{"formula": "Sc2Ge2Se5", "sg": "Cm", "case": "(010) surface, 5.5 Å film", "xc": "r²SCAN+SOC", "remark": "doubtful: it includes the strain energy of another functional's geometry", "surface energy [J/m²]": 0.20}
{"formula": "(100)-oriented AlPdRhZr surface", "sg": "I-4m2", "case": "6.2 Å thick layer", "xc": "GGA-PBEsol", "surface energy [J/m²]": 1.91}
{"formula": "(0001)-oriented Pd3Pt3Mo surface", "sg": "P63/m", "case": "11.2 Å thick layer", "xc": "HSE", "remark": "doubtful: it includes the strain energy of another functional's geometry", "surface energy [J/m²]": 1.76}
{"formula": "(010)-oriented ordered Ba0.5Sr0.5Ge surface", "sg": "Pmc21", "case": "6.3 Å thick layer", "xc": "HSE", "remark": "doubtful: it includes the strain energy of another functional's geometry", "surface energy [J/m²]": 0.58}
{"formula": "(11-20)-oriented SnLiRbF6 surface", "sg": "P312", "case": "10.8 Å thick layer", "xc": "SevenNet-l3i5 (machine-learned potential)", "surface energy [J/m²]": 0.64}
{"formula": "Sc3NiCu2", "sg": "Cmmm", "case": "(010) surface, 13.4 Å film", "xc": "HSE", "remark": "doubtful: it includes the strain energy of another functional's geometry", "surface energy [J/m²]": 1.37}
{"formula": "KMnF4", "sg": "P21/c", "case": "(010) surface, 3.8 Å film", "xc": "BEEF-vdW", "remark": "doubtful: it includes the strain energy of another functional's geometry", "surface energy [J/m²]": 0.34}
{"formula": "AuInTe2", "sg": "I-42m", "case": "(001) surface, 6.9 Å film", "xc": "r²SCAN+SOC", "surface energy [J/m²]": 0.09}
{"formula": "(11-20)-oriented NiB4 surface", "sg": "R-3m", "case": "5.8 Å thick layer", "xc": "PET-OMat-S (machine-learned potential)", "surface energy [J/m²]": 2.00}
{"formula": "(110)-oriented Al4ScY5 surface", "sg": "P4/mmm", "case": "5.0 Å thick layer", "xc": "PET-MAD-S 1.6 (machine-learned potential)", "surface energy [J/m²]": 1.15}
{"formula": "(100)-oriented NiPd3Fe2 surface", "sg": "C2/m", "case": "15.8 Å thick layer", "xc": "HSE", "remark": "doubtful: it includes the strain energy of another functional's geometry", "surface energy [J/m²]": 1.68}
{"formula": "(001)-oriented Rh4Fe surface", "sg": "I4/mmm", "case": "9.2 Å thick layer", "xc": "BEEF-vdW", "remark": "not the ground state; doubtful: it includes the strain energy of another functional's geometry", "surface energy [J/m²]": 2.40}
{"formula": "(001)-oriented Zn2AuCa surface", "sg": "Cmcm", "case": "10.2 Å thick layer", "xc": "r²SCAN+SOC", "surface energy [J/m²]": 0.99}
{"formula": "(010)-oriented NiMnSc2O6 surface", "sg": "P21/c", "case": "10.7 Å thick layer", "xc": "GGA-PBEsol", "remark": "not the ground state", "surface energy [J/m²]": 1.57}
{"formula": "YAgAl4Ge2", "sg": "R-3m", "case": "(11-20) surface, 8.4 Å film", "xc": "r²SCAN", "surface energy [J/m²]": 1.09}
{"formula": "(010)-oriented ordered In0.6Ga0.4P0.8Sb0.2 surface", "sg": "Cm", "case": "6.2 Å thick layer", "xc": "GGA-PBEsol", "surface energy [J/m²]": 0.71}